Calculated properties

compound; case; functional; remark; result
otherwise clean silicon (001)-(2×1) surface whose top atomic layer is germanium; "reaction PH* → P* + H* (decomposition of an adsorbed fragment; the group's H moves to a surface Ge atom that is two bonds from its site) bridging the two atoms of one dimer (Ge and Ge), 2.36 nm² surface cell"; transition-state theory on rev-vdW-DF2//r2SCAN+rVV10; r2SCAN+rVV10 missed its lab check on barriers; "log10 of the rate coefficient for crossing the barrier, in s⁻¹, at 400 °C 3.3; log10 of the rate coefficient for crossing the barrier, in s⁻¹, at 600 °C 5.5; log10 of the rate coefficient for crossing the barrier, in s⁻¹, at 800 °C 6.9; log10 of the rate coefficient for crossing the barrier, in s⁻¹, at 1000 °C 7.8"
Pt(111) with 8.4 F per nm² on its terrace; etch step *PtF4 + *F → PtF5(g) (the Pt is an adatom, and takes F from the terrace), 1.07 nm² cell; transition-state theory on rev-vdW-DF2//r2SCAN+rVV10; "not checked against measurements; a higher saddle may lie on the way; its electronic state is in doubt; the products lie above the transition state"; "log10 of the rate coefficient for barrier crossing in s⁻¹ at 25 °C 2.7; log10 of the rate coefficient for barrier crossing in s⁻¹ at 250 °C 7.0; log10 of the rate coefficient for barrier crossing in s⁻¹ at 600 °C 9.3"
otherwise clean GaN(10-10); reaction H* + H* → H2(g) (recombinative desorption) at two top atoms that surface each other across a trough (Ga-H and N-H), 1.32 nm² cell; transition-state theory on RPBE//r2SCAN+rVV10; r2SCAN+rVV10 missed its lab check on barriers; "log10 of the rate coefficient for crossing the barrier, in s⁻¹, at 700 °C 6.5; log10 of the rate coefficient for crossing the barrier, in s⁻¹, at 900 °C 7.6; log10 of the rate coefficient for crossing the barrier, in s⁻¹, at 1100 °C 8.4"
hydroxylated (101) face of α-cristobalite (SiO2) bearing 4.9 Q³ silanols per nm²; etch step (*O)3Si(OH) + H2O(g) + NH3(g) → (*O)2Si(OH)2 + *OH + NH3(g) (H2O breaking the Si-O back bond, with NH3 as the proton's relay), 1.63 nm² surface cell; transition-state theory on HSE06-D3(BJ)//r2SCAN+rVV10 with a ωB97M-V cluster correction; "r2SCAN+rVV10 missed its lab check on barriers; the products lie above the transition state"; "base-10 logarithm of the first-order rate constant in s⁻¹ for reaction of the adsorbed reactant at 25 °C -7.3; base-10 logarithm of the first-order rate constant in s⁻¹ for reaction of the adsorbed reactant at 250 °C 0.6; base-10 logarithm of the first-order rate constant in s⁻¹ for reaction of the adsorbed reactant at 600 °C 4.8"
clean Si(001)-2×1, strained by +1.5% in its plane; reaction SiH2Cl2(g) → SiHCl2* + H* (dissociative adsorption) at the two atoms of one dimer (bare Si and bare Si), 2.44 nm² cell; transition-state theory on rev-vdW-DF2//r2SCAN+rVV10; r2SCAN+rVV10 missed its lab check on barriers; "log₁₀ of the first-order rate constant for reaction from the adsorbed state, in s⁻¹, at 800 °C 11.4; log₁₀ of the first-order rate constant for reaction from the adsorbed state, in s⁻¹, at 1000 °C 11.5"
β-Si3N4(0001) with 6.0 surface NH2 and 6.0 surface NH species per square nanometre; "reaction N-Si(SiCl3)Cl2* + NH3 → N-Si(SiCl3)Cl(NH2)* + HCl (co-reactant's ligand exchange; following N-H* + Si2Cl6 → N-Si(SiCl3)Cl2* + HCl; the grafted Si is bonded to one NH of the surface; SiCl3 = trichlorosilyl), 1.50 nm² surface cell"; transition-state theory on ωB97M-V//r2SCAN+rVV10 with a CCSD(T) cluster correction; "r2SCAN+rVV10 missed its lab check on barriers; the products lie above the transition state; the saddle may be that of another motion"; "log₁₀ of the first-order rate constant for reaction from the adsorbed state, in s⁻¹, at 300 °C 9.5; log₁₀ of the first-order rate constant for reaction from the adsorbed state, in s⁻¹, at 400 °C 10.2"
clean InP(110); reaction Ga (adatom) + In (top layer) → Ga (top layer) + In (adatom) (an adatom's exchange into the top layer), 1.47 nm² cell; transition-state theory on HSE06-D3(BJ)//r2SCAN+rVV10; not checked against measurements; "log10 of the rate coefficient for crossing the barrier, in s⁻¹, at 400 °C 3.9; log10 of the rate coefficient for crossing the barrier, in s⁻¹, at 550 °C 5.4; log10 of the rate coefficient for crossing the barrier, in s⁻¹, at 700 °C 6.5"
hydroxylated m-HfO2(001) (7.6 bridging OH nm⁻²); reaction O-H* + AlMe2Cl → O-AlMeCl* + CH4 (first ligand exchange), 1.06 nm² surface cell; transition-state theory on RPBE//r2SCAN+rVV10; r2SCAN+rVV10 missed its lab check on barriers; "log₁₀ of the first-order rate constant for reaction from the adsorbed state, in s⁻¹, at 100 °C 7.9; log₁₀ of the first-order rate constant for reaction from the adsorbed state, in s⁻¹, at 200 °C 8.9; log₁₀ of the first-order rate constant for reaction from the adsorbed state, in s⁻¹, at 300 °C 9.6; log₁₀ of the first-order rate constant for reaction from the adsorbed state, in s⁻¹, at 400 °C 10.0"